## ordered Zn0.75Hg0.25Te [#186]
MACE-MPA-0 (machine-learned potential) results
ΔHf: -0.4 eV/atom

## WMo3S8 [P-6m2], -1.6% biaxial strain in the (0001) plane
GFN1-xTB (tight binding) results
remark: doubtful: it relaxed to a cell whose proportions differ from the given one's by over 8%; without LO-TO splitting
highest optical phonon frequency at Γ: 455 cm^-1

## Ir4NiSi10 [I4/m]
LDA (VWN) results
electronic DOS in a window of about ±0.4 eV centered on the Fermi energy: 0.296 states/eV per atom

## BN [#187], biaxial ε∥ = -1.6%, (0001) plane
rev-vdW-DF2 results
lowest zone-center optical phonon frequency (negative if imaginary): 48.21 cm^-1